Simulation summary

Formula, Symmetry, System, Theory, Average outward displacement of the defect's nearest neighbors [Å], Maximum change in position of a host atom [Å]
Zr2TaNbN4, P3m1, "Vac(Nb)⁰ center, 32 atoms/cell", DFT (r2SCAN), 0.080, 0.094
BaFeP, P4/nmm, "Vac(Fe)⁰ center, 24 atoms/cell", DFT-PBEsol, -0.074, 0.112